Simulation summary

## NiAs-type NiTe [No. 194], +1% biaxial strain in the (0001) plane, other dimensions held
r2SCAN meta-GGA results
lowest q = 0 optical phonon frequency ν_opt (minus sign if imaginary): 83.20 cm⁻¹

## Zr2CoAuIn [No. 65]
MACE-MPA-0 (machine-learned potential) results
lowest q = 0 optical phonon frequency ν_opt (minus sign if imaginary): 58.65 cm⁻¹

## Zn2SnGeO6 [No. 146]
DFT (PBEsol) results
lowest q = 0 optical phonon frequency ν_opt (minus sign if imaginary): 118.8 cm⁻¹

## BaBiO2I [Cmcm]
PBE+D4 results
lowest q = 0 optical phonon frequency ν_opt (minus sign if imaginary): 56.35 cm⁻¹